Crystal; Space group; Functional; λ_dip (reflectance) [nm]; Reflectivity at the bottom of the spectral dip [%]
AgBiSn2Se4; P2/m; r²SCAN+rVV10; 440; 54
La2Ir3PdAs4; P-4m2; r²SCAN; 510; 36
Y8SiBi3Te4; R-3m; r²SCAN+rVV10; 440; 31
Sc3Rh4Sb; R-3m; r²SCAN; 420; 34